PBE predicts that B substituting for Si in TiSnSi2O8 (space group Immm) (1 in 6) has an a-axis length of 5.950 Å, a b of 6.313 Å, a c-axis length of 6.435 Å, a doped-site bond distance d_avg, averaged over the 6 nearest neighbours of 1.934 Å and a volume change per atom of 2.573 %.
r2SCAN gives Si substituting for P in zinc-blende BP (space group F-43m) (1 in 27) an a-axis length of 4.536 Å, a doped-site bond distance d_avg, averaged over the 4 nearest neighbours of 2.009 Å and a volume change per atom of 0.274 %.